Calculated properties

EuLiSiO4 in P21/c by r²SCAN shifted to the HSE06 gap -> b-axis refractive index at 589 nm 1.71, refractive index at 589 nm at 25° to the c axis 1.76, principal refractive index at 589 nm (48° from a) 1.78
PaCrSe4 in C2/c by r²SCAN shifted to the HSE06 gap -> refractive index for 589 nm light polarised parallel to the c-axis 4.07, b-axis refractive index at 589 nm 4.39, refractive index at 589 nm normal to the bc plane 4.43
barium tellurite in P21 by r²SCAN shifted to the HSE06 gap -> refractive index at 589 nm normal to the bc plane 1.74, refractive index for 589 nm light polarised parallel to the c-axis 1.78, b-axis refractive index at 589 nm 1.81
C14H16O8S in P21 by r²SCAN+rVV10 shifted to the HSE06 gap -> principal refractive index at 589 nm (38° from a) 1.64, b-axis refractive index at 589 nm 1.70, refractive index at 589 nm at 27° to the c axis 1.73